Simulation summary

We ran DFT-PBEsol on a neutral Cs-site vacancy (10-fold site) in ordered Cs2S0.5Se0.5 (space group R-3m) (24-atom cell, from the pure elements) and found that its ΔE_f is 2.44 eV. We ran DFT-r2SCAN on a neutral C-site vacancy (site 2 of 2) in CaCO3-IIIb (space group P-1) (40-atom cell, from the pure elements) (remark: doubtful) and found that its ΔE_f is 6.75 eV. We ran HSE06+D3(BJ) on a neutral Se vacancy (next to 3 Bi and 3 Sr) in Sr3Bi2Se6 (space group R-3m) (33-atom cell, from the pure elements) (remark: doubtful: it includes the strain energy of another functional's geometry) and found that its ΔE_f is 3.30 eV. We ran DFT (LDA) on a neutral Mg-site vacancy (13-fold site) in Ag4YMg6 (space group P-6m2) (33-atom cell, from the pure elements) (remark: doubtful) and found that its ΔE_f is 1.46 eV. We ran MACE-MPA-0 (machine-learned potential) on a neutral As vacancy (site 1 of 5) in InAl5PAs5 (space group P1) (36-atom cell, from the pure elements) and found that its ΔE_f is 2.79 eV. When a neutral Ni interstitial in NiCo5Se8 (space group I-4m2) (28-atom cell, from the pure elements) is calculated with DFT-PBEsol, the ΔE_f is 0.55 eV. When a neutral Pd-site vacancy (11-fold site) in Pd6BaSi4 (space group P-6m2) (33-atom cell, from the pure elements) is calculated with DFT-r2SCAN, the ΔE_f is 2.00 eV. When a neutral Pt vacancy in Fe4Co3PtNi2 (space group Amm2) (50-atom cell, from the pure elements) is calculated with DFT-PBEsol, the ΔE_f is 2.44 eV. We ran DFT-HSE06 on a neutral Sn-on-Ge antisite (next to 2 Ge, 1 Si and 1 Sn) in ordered Si0.5Ge0.4Sn0.1 (space group Cm) (30-atom cell, from the pure elements) (remark: doubtful: it includes the strain energy of another functional's geometry) and found that its ΔE_f is 0.38 eV. When a neutral Sn-site vacancy in BiSn2Pd9 (space group P4/mmm) (24-atom cell, from the pure elements) is calculated with optB86b-vdW, the ΔE_f is 3.47 eV. When a neutral Sn interstitial in Sn2YMg (space group I4/mmm) (36-atom cell, from the pure elements) is calculated with DFT-PBEsol (remark: doubtful), the ΔE_f is 1.78 eV. We ran DFT-r2SCAN on a neutral C interstitial defect in CuNi4Ta (space group F-43m) (24-atom cell, from the pure elements) and found that its ΔE_f is 2.16 eV. We ran DFT-r2SCAN on a neutral Si-site vacancy (site 2 of 3) in La3Sr3Si4 (space group C2) (30-atom cell, from the pure elements) and found that its ΔE_f is 1.95 eV. We ran MACE-MPA-0 (machine-learned potential) on a neutral vanadium-on-Ni antisite (site 1 of 3) in Ni7V (space group P-6m2) (24-atom cell, Ni-rich) and found that its ΔE_f is -0.80 eV. We ran DFT-r2SCAN on a neutral Al-on-Sb antisite (next to 1 Al and 3 In) in Al5InP4Sb2 (space group P3m1) (48-atom cell, from the pure elements) and found that its ΔE_f is 0.48 eV. We ran MACE-MPA-0 (machine-learned potential) on a neutral N-site vacancy (next to 5 Ti and 1 V) in VTi5C3N3 (space group Pm) (24-atom cell, from the pure elements) and found that its ΔE_f is 2.71 eV. When a neutral Sc-on-Rh antisite in Cu2Rh4Sc2B (space group I4/mmm) (36-atom cell, from the pure elements) is calculated with DFT-r2SCAN, the ΔE_f is 1.27 eV. We ran r2SCAN+D3(BJ)-ATM+SOC on a neutral Sb-site vacancy (site 1 of 2) in Ga7P3As2Sb2 (space group P1) (28-atom cell, from the pure elements) (remark: doubtful: it includes the strain energy of another functional's geometry) and found that its ΔE_f is 3.23 eV. We ran DFT-PBEsol on a neutral Ti-site vacancy (8-fold site) in Ti2Te3 (space group R-3) (30-atom cell, Te-rich) and found that its ΔE_f is -0.59 eV. When a neutral H interstitial defect in In3Au2PtY3 (space group P31m) (27-atom cell, from the pure elements) is calculated with SCAN+rVV10 (remark: doubtful: it includes the strain energy of another functional's geometry), the ΔE_f is -0.31 eV. When a neutral Li interstitial defect in ZrLa2O5 (space group Cmcm) (32-atom cell, from the pure elements) is calculated with DFT-r2SCAN, the ΔE_f is 0.26 eV. We ran WC on a neutral Rh-site vacancy (next to 4 Mg, 6 Rh and 4 Ti) in Rh3Ti2Mg (space group P4/mmm) (24-atom cell, from the pure elements) (remark: doubtful: it includes the strain energy of another functional's geometry) and found that its ΔE_f is 2.36 eV. When a neutral Au-on-Pt antisite (site 1 of 3) in Zn2AuPt5 (space group Pbam) (32-atom cell, from the pure elements) is calculated with DFT-r2SCAN, the ΔE_f is 0.24 eV. We ran DFT-PBEsol on a neutral Ca-site vacancy (site 1 of 2) in Sn3Ca4GeN8 (space group R-3m) (32-atom cell, from the pure elements) (remark: doubtful) and found that its ΔE_f is 5.34 eV. When a neutral Rh-on-Mg antisite in RhMg2Ca (space group Cmcm) (32-atom cell, from the pure elements) is calculated with DFT-r2SCAN (remark: doubtful), the ΔE_f is 0.67 eV. When a neutral Au-on-Al antisite (site 2 of 3) in Al4AgAu3La2 (space group P-4m2) (30-atom cell, from the pure elements) is calculated with DFT-r2SCAN, the ΔE_f is 0.88 eV. When a neutral Al-on-Lu antisite in LuCuAl (space group P31m) (27-atom cell, from the pure elements) is calculated with DFT-HSE06 (remark: doubtful: it includes the strain energy of another functional's geometry), the ΔE_f is 1.13 eV. We ran DFT-HSE06 on a neutral Ga-on-Ta antisite (3-fold site) in GaTa5B2 (space group Fmmm) (32-atom cell, from the pure elements) (remark: doubtful: it includes the strain energy of another functional's geometry) and found that its ΔE_f is 2.58 eV. When a neutral Al-site vacancy (site 7 of 8) in Al12MoW2Ti (space group Pmm2) (32-atom cell, from the pure elements) is calculated with DFT-r2SCAN, the ΔE_f is 1.18 eV. We ran DFT-r2SCAN on a neutral Ti-site vacancy in Pd2TiSc (space group P4/mmm) (32-atom cell, from the pure elements) and found that its ΔE_f is 1.42 eV. When a neutral O vacancy (next to 2 Cr and 1 Zr) in ZrTaCr2O8 (space group Cmmm) (24-atom cell, from the pure elements) is calculated with DFT-PBEsol, the ΔE_f is 3.66 eV. When a neutral Se-site vacancy (site 2 of 2) in ScSe (space group P63/mmc) (32-atom cell, Sc-rich) is calculated with DFT-PBEsol, the ΔE_f is 0.84 eV.